Computed values

PBE0-D3(BJ)//ωB97X-D3(BJ) predicts that the InCl(NH2)⁺ + Cl + 2e⁻ channel in electron ionization of gaseous InCl2(NH2) (remark: not checked against measurements) has a thermodynamic threshold (T = 0 K) of 11.21 eV.
B2GP-PLYP-D3(BJ)//ωB97X-D3(BJ) predicts that the MnBr⁺ + CO + 2e⁻ channel in electron ionization of gas-phase MnBr(CO) (remark: not checked against measurements; spin-contaminated) has a thermodynamic threshold (T = 0 K) of 8.03 eV.
ωB97M-V//ωB97X-D3(BJ) predicts that the gas-phase dissociative electron attachment e⁻ + MoCl4(OtBu) → MoCl3(OtBu) + Cl⁻ (remark: not checked against measurements) has a thermodynamic threshold (T = 0 K) of -1.28 eV.
PBE0-D3(BJ)//ωB97X-D3(BJ) predicts that the gas-phase dissociative ionization e⁻ + TiCl3(NHtBu) → TiCl3⁺ + NHtBu + 2 e⁻ (remark: not checked against measurements) has a thermodynamic threshold (T = 0 K) of 12.23 eV.
PBE0-D3(BJ)//ωB97X-D3(BJ) gives the gas-phase dissociative ionization e⁻ + HfCl3(dmp) → HfCl2(dmp)⁺ + Cl + 2 e⁻ (dmp: 3-dimethylaminopropyl) (remark: not checked against measurements) a thermodynamic threshold (T = 0 K) of 10.45 eV.
CCSD(T)//ωB97X-D3(BJ) predicts that the gas-phase ion-pair formation e⁻ + SbCl2(OEt) → SbCl(OEt)⁺ + Cl⁻ + e⁻ (remark: not checked against measurements) has a thermodynamic threshold (T = 0 K) of 7.51 eV.
ωB97M-V//ωB97X-D3(BJ) predicts that the TaCl3I⁺ + Cl + 2e⁻ channel in electron ionization of gaseous TaCl4I (remark: not checked against measurements) has a thermodynamic threshold (T = 0 K) of 10.61 eV.
B2GP-PLYP-D3(BJ)//ωB97X-D3(BJ) gives the CoH + Cl⁺ + 2e⁻ channel in the electron ionization of gas-phase CoHCl (remark: not checked against measurements; spin-contaminated; an electronic state is unsure) a thermodynamic threshold (T = 0 K) of 17.35 eV.
B2GP-PLYP-D3(BJ)//ωB97X-D3(BJ) predicts that the gas-phase dissociative ionization e⁻ + MoO2Cl2 → MoO2Cl + Cl⁺ + 2 e⁻ (remark: not checked against measurements) has a thermodynamic threshold (T = 0 K) of 17.25 eV.
PBE0-D3(BJ)//ωB97X-D3(BJ) predicts that the gas-phase dissociative electron attachment e⁻ + As(tBu) → As + tBu⁻ (remark: not checked against measurements) has a thermodynamic threshold (T = 0 K) of 2.27 eV.
CCSD(T)//ωB97X-D3(BJ) predicts that the gas-phase ion-pair formation e⁻ + Re(OH)2 → Re(OH)⁺ + OH⁻ + e⁻ (remark: not checked against measurements; includes a large, rough spin-orbit shift; a ground state's spin is unsure) has a thermodynamic threshold (T = 0 K) of 10.50 eV.
PBE0-D3(BJ)//ωB97X-D3(BJ) predicts that the gas-phase ion-pair formation e⁻ + CpH → C5H5⁺ (SMILES [C]1=CCC=C1) + H⁻ + e⁻ (parent molecule: cyclopentadiene) (remark: not checked against measurements) has a thermodynamic threshold (T = 0 K) of 12.39 eV.
B2GP-PLYP-D3(BJ)//ωB97X-D3(BJ) predicts that the reaction RhCl(PF3)(g) + e⁻ → RhCl⁻(g) + PF3(g) (remark: not checked against measurements; a ground state's spin is unsure) has a thermodynamic threshold (T = 0 K) of 0.51 eV.
r2SCAN-D4//ωB97X-D3(BJ) predicts that the gas-phase dissociative ionization e⁻ + Si(nPr)Cl → Si(nPr)⁺ + Cl + 2 e⁻ (remark: not checked against measurements) has a thermodynamic threshold (T = 0 K) of 11.20 eV.
PBE0-D3(BJ)//ωB97X-D3(BJ) predicts that the gas-phase dissociative electron attachment e⁻ + CH2FCHF2 → CHF2CH2⁻ (as loosely held pieces) + F (parent molecule: 1,1,2-trifluoroethane) (remark: not checked against measurements) has a thermodynamic threshold (T = 0 K) of 2.92 eV.
B2GP-PLYP-D3(BJ)//ωB97X-D3(BJ) gives the gas-phase dissociative ionization e⁻ + CoCl(tmeda) → Co(tmeda)⁺ + Cl + 2 e⁻ (tmeda: tetramethylethylenediamine) (remark: not checked against measurements) a thermodynamic threshold (T = 0 K) of 9.43 eV.